Calculated properties

ωB97M-V/C-PCM//B3LYP-D4 predicts that the aqueous reaction of the F⁻ ion with BF₂-OSi(OH)₃ (a cluster representing borosilicate glass) that breaks the B-O bond (3 further explicit waters, etchant at 1 mol/L, associative path) (remark: this method missed its lab check; the vibrations don't confirm a saddle) has a Gibbs energy of the second transition state relative to the separated reactants (B-F forms, B-O breaks and H transfer, 25 °C) of 11.9 kJ/mol.
ωB97M-V/SMD//B3LYP-D4 gives the Ge–N hydrolysis step in wet etching of surface-oxidized germanium nitride by aqueous acid (H₃O⁺ on the GeF₃-NH₂ cluster) (3 further explicit waters, etchant at 1 mol/L, associative path) (remark: this method missed its lab check; in ωB97M-V/SMD it lies below a neighboring minimum, so is no barrier from that side) a Gibbs energy of the second transition state relative to the separated reactants (H transfer, 25 °C) of 8.2 kJ/mol.
ωB97M-V/C-PCM//B3LYP-D4 predicts that the two-HF pathway for Si–O cleavage in the Si(OSiH₃)₃-OSiH₃ model of SiO₂ in aqueous solution (3 further explicit waters, etchant at 1 mol/L, its parts already together, associative path) (remark: this method missed its lab check; in ωB97M-V/SMD it lies below a neighboring minimum, so is no barrier from that side) has a Gibbs energy of the second transition state relative to the separated reactants (H transfer, 25 °C) of 63.4 kJ/mol.
DLPNO-CCSD(T)/CBS//B3LYP-D4 plus ωB97M-V/SMD solvation gives the splitting of the silicon–chlorine bond of SiH(SiH₃)₂–Cl (a cluster mimicking silicon etched with a halogen) by HF₂⁻ in water (3 further explicit waters, etchant at 1 mol/L, associative path) (remark: this method missed its lab check; no saddle was found, so a constrained structure stands in for it) a Gibbs energy of the second transition state relative to the separated reactants (Si-Cl breaks, 25 °C) of -3.4 kJ/mol.
r²SCAN-D4/SMD//B3LYP-D4 gives Si–N bond cleavage in Si(OH)₃-NHSiH₃ (silicon nitride cluster model) via acid hydrolysis with aqueous H₃O⁺ (4 further explicit waters, etchant at 1 mol/L, associative path) (remark: this method missed its lab check; in ωB97M-V/SMD it lies below a neighboring minimum, so is no barrier from that side) a Gibbs energy of the second transition state relative to the separated reactants (H transfer, 25 °C) of 16.2 kJ/mol.
ωB97M-V/SMD//B3LYP-D4 gives the cleavage of the Zn–Te bond by HF in water for the Zn(OH)(H₂O)₂-TeH cluster model of ZnTe (3 further explicit waters, etchant at 1 mol/L, a path on which the metal first binds the new group) (remark: this method missed its lab check; a structure keeps a stray imaginary mode; includes the metal's uptake of water; the metal may hold too few waters) a Gibbs energy of the second transition state relative to the separated reactants (Zn-Te breaks, 25 °C) of 6.9 kJ/mol.
ωB97M-V/SMD//B3LYP-D4 gives the splitting of Si(GeH₃)₃-GeH₃ (model cluster for SiGe) at its Si–Ge bond by the OH⁻ anion together with the N(CH₃)₄⁺ cation in aqueous medium (3 further explicit waters, etchant at 1 mol/L, its parts already together, associative path) (remark: this method missed its lab check; no saddle was found, so a constrained structure stands in for it) a Gibbs energy of the second transition state relative to the separated reactants (Si-Ge breaks, 25 °C) of 40.5 kJ/mol.
DLPNO-CCSD(T)/CBS//B3LYP-D4 plus ωB97M-V/SMD solvation gives the aqueous cleavage of the Si-Si bond of SiH3-SiH3 (a cluster model of silicon) by HF2⁻ (4 further explicit waters, etchant at 1 mol/L, associative path) (remark: this method missed its lab check; no saddle was found, so a constrained structure stands in for it) a Gibbs energy of the second transition state relative to the separated reactants (Si-Si breaks, 25 °C) of 100.5 kJ/mol.
PBE0-D3(BJ)/SMD//B3LYP-D4 predicts that the aqueous cleavage of the Si-N bond of Si(NHSiH3)(OH)2-NHSiH3 (a cluster model of silicon nitride) by acid hydrolysis with H3O⁺ (3 further explicit waters, etchant at 1 mol/L, associative path) (remark: this method missed its lab check; in ωB97M-V/SMD it lies below a neighboring minimum, so is no barrier from that side) has a Gibbs energy of the second transition state relative to the separated reactants (H transfer, 25 °C) of 28.4 kJ/mol.
PBE0-D3(BJ)/SMD//B3LYP-D4 gives the cleavage of the Sn–O bond by HF in water for the Sn(OH)-OSnOH cluster model of SnO (3 further explicit waters, etchant at 1 mol/L, a path on which the metal first binds the new group) (remark: this method missed its lab check; no saddle was found, so a constrained structure stands in for it; includes the metal's uptake of water; the metal may hold too few waters; forms with a further bridge, which can be much lower, were left out) a Gibbs energy of the second transition state relative to the separated reactants (Sn-O breaks, 25 °C) of -75.9 kJ/mol.
ωB97M-V/C-PCM//B3LYP-D4 predicts that aqueous Si-N bond cleavage of SiF₂-NH in the SiF₂NH(SiH₂NH)₃ ring (silicon nitride cluster model) by HF with H₃O⁺ (3 further explicit waters, etchant at 1 mol/L, its parts already together, associative path) (remark: this method missed its lab check; in ωB97M-V/SMD it lies below a neighboring minimum, so is no barrier from that side) has a Gibbs energy of the second transition state relative to the separated reactants (H transfer, 25 °C) of -8.2 kJ/mol.